BEEF-vdW run on RbICl (space group P-1), K substituting for Rb, 1 in 10 (remark: doubtful: it includes the strain energy of another functional's geometry) finished: substitutional energy = 0.06 eV
LDA run on O2Pb (space group Pnma), Mn dopant on a Pb site (MnPb), 1 in 8 (remark: doubtful: it includes the strain energy of another functional's geometry) finished: substitutional energy = -0.79 eV
r2SCAN run on InSbSe3, Pb dopant on an In site (PbIn) in a sheet, 1 in 4 finished: substitutional energy = 0.78 eV
rMS-RPBEl run on Hf3S3Se2Te (space group P3m1), Bi dopant on a Te site (BiTe), 1 in 4 (remark: doubtful: it includes the strain energy of another functional's geometry) finished: substitutional energy = 1.34 eV
LDA run on Bi2Sb2SeTe5 (space group C2/m), Mn dopant on a Bi site (MnBi), 1 in 6 (remark: doubtful: it includes the strain energy of another functional's geometry) finished: substitutional energy = 0.76 eV
PET-OMat-S (machine-learned potential) run on Al5CoFe4 (space group P4/mmm), Au dopant on a Co site (AuCo), 1 in 4 finished: substitutional energy = 0.58 eV
MACE-MPA-0 (machine-learned potential) run on C15 Co2Hf, Pt dopant on a Co site (PtCo), 1 in 16 finished: substitutional energy = -0.93 eV
r²SCAN+D3(BJ)-ATM run on Al2AuZr2 (space group C2/m), Cd dopant on an Au site (CdAu), 1 in 6 finished: substitutional energy = 1.37 eV
r²SCAN+rVV10 run on ScInTe3 (space group Cc), As substituting for Te (next to 1 In and 2 Sc), 1 in 18 finished: substitutional energy = 1.44 eV
PBEsol run on W4Ag (space group I4/m), Pd substituting for Ag, 1 in 5 finished: substitutional energy = -1.12 eV
vdW-DF run on AsGa6P2Sb3 (space group P3m1), Ge dopant on a Sb site (GeSb) (site 2 of 3), 1 in 9 (remark: doubtful: it includes the strain energy of another functional's geometry) finished: substitutional energy = 0.40 eV
optB88-vdW run on Fe3Al (space group P4/mmm), Mo substituting for Fe (next to 4 Al and 10 Fe), 1 in 24 (remark: doubtful: it includes the strain energy of another functional's geometry) finished: substitutional energy = 0.76 eV
PBEsol run on ZrIrSn (space group P-62c), Ga substituting for Sn, 1 in 12 finished: substitutional energy = -0.19 eV
r2SCAN run on rutile O2Ti (space group P42/mnm), Li dopant on a Ti site (LiTi), 1 in 16 finished: substitutional energy = 10.26 eV
r²SCAN+rVV10 run on B2O6PbZr (space group R-3), Ga dopant on a Pb site (GaPb), 1 in 7 finished: substitutional energy = 2.17 eV
BEEF-vdW run on Sn3Si5Ge8 (space group R3m), Sb substituting for Ge (site 5 of 8), 1 in 24 (remark: doubtful: it includes the strain energy of another functional's geometry) finished: substitutional energy = 0.69 eV